Compound	System	Functional	Remark	Result
rutile TiO2 supercell (8 formula units) with 7 Sn substituting for Ti	one quasi-random cell, stress-free, space group Immm, the ideal rutile cell's axes a ≤ b, single domain at 0 K and fixed strain	DFT-PBEsol	the same calculation in r2SCAN+rVV10 missed its lab check; undoped rutile TiO2 comes out much too soft	mean static dielectric constant ε_0 17.5; static κ along the a axis 19.1; static dielectric constant along b 19.1; static k value in the c direction 14.5
(La, Nb) co-doped monoclinic ZrO2 (P21/c) with 6.25% La and 6.25% Nb on the cation sites	epitaxial constraint: polar phase (001), biaxial strain 0%, orientation of lowest energy for this phase, 1 SQS, Zr28La2Nb2O64	DFT-PBEsol	not checked against measurements	mean static relative permittivity at constant strain 22.6; static permittivity normal to the film at fixed strain, with its long axis along the film's normal and its twofold axis in the film's plane 18.2; mean optical dielectric constant 5.42; smallest eigenvalue of the static ε_r tensor at zero strain change 18.0; intermediate principal value of the clamped static dielectric tensor 24.3; ε_max^S (static, largest principal value) 25.4
perovskite SrHfO3 with 2 Y for Sr and 1 Sr vacancy in 8 formula units	lowest arrangement found, stress-free, space group Pm, pseudocubic axes a ≤ b ≤ c, single domain at 0 K and fixed strain	DFT-PBEsol	the same calculation in r2SCAN+rVV10 missed its lab check	mean static dielectric constant ε_0 25.3; static κ along the a axis 28.4; static dielectric constant along b 24.4; static k value in the c direction 23.0
monoclinic HfO2, space group P21/c, doped with calcium (3.12% of cation sites) and containing 1.56% compensating oxygen vacancies	epitaxial constraint: polar phase (001), biaxial strain -3%, orientation of lowest energy for this phase, 1 SQS, Hf31CaO63	DFT (LDA)	not checked against measurements	mean static relative permittivity at constant strain 16.3; static permittivity normal to the film at fixed strain, with its long axis along the film's normal and its twofold axis in the film's plane 14.2; mean optical dielectric constant 4.98; smallest eigenvalue of the static ε_r tensor at zero strain change 13.9; intermediate principal value of the clamped static dielectric tensor 17.0; ε_max^S (static, largest principal value) 18.0
a (110) superlattice of perovskite SrTiO3 and LaAlO3	2 and 2 cation planes in turn, stress-free, space group P2/m, pseudocubic axes a ≤ b, single domain at 0 K and fixed strain	r2SCAN+rVV10 with PBEsol's Born charges and ε∞	this method missed its lab check; omits the quantum motion that keeps real SrTiO3 non-polar	mean static dielectric constant ε_0 48.4; cross-plane static dielectric constant κ 47.1; static κ along the a axis 43.4; static dielectric constant along b 43.3; static k value in the c direction 58.4
monoclinic Hf0.5Zr0.5O2, space group P21/c, doped with iron (18.8% of cation sites) and containing 4.69% compensating oxygen vacancies	zero stress, one Hf13Zr13Fe6O61 special quasirandom structure (SQS)	DFT-PBEsol	the gap is narrow, which makes responses unsure; an electronic state is unsure	mean static relative permittivity at constant strain 20.4; smallest eigenvalue of the static ε_r tensor at zero strain change 17.5; intermediate principal value of the clamped static dielectric tensor 21.5; ε_max^S (static, largest principal value) 22.2
tetragonal (P42/nmc) ZrO2 with S on 6.25% of the anion sites	no applied stress or strain, modeled with a Zr32O60S4 cell	r2SCAN+rVV10	this method missed its lab check; the tetragonal cell is distorted, and is tetragonal only on average	mean static relative permittivity at constant strain 33.2; smallest eigenvalue of the static ε_r tensor at zero strain change 20.9; intermediate principal value of the clamped static dielectric tensor 37.4; ε_max^S (static, largest principal value) 41.4
tetragonal (P42/nmc) ZrO2 with Al on 6.25% of the cation sites, Sc on 6.25% of the cation sites and compensating vacancies on 3.12% of the O sites	stress-free, one quasi-random Zr28Al2Sc2O62 cell	hybrid DFT (HSE06)	the same calculation in r2SCAN+rVV10 missed its lab check; the tetragonal cell is distorted, and is tetragonal only on average	mean static relative permittivity at constant strain 33.6; smallest eigenvalue of the static ε_r tensor at zero strain change 24.2; intermediate principal value of the clamped static dielectric tensor 33.5; ε_max^S (static, largest principal value) 42.9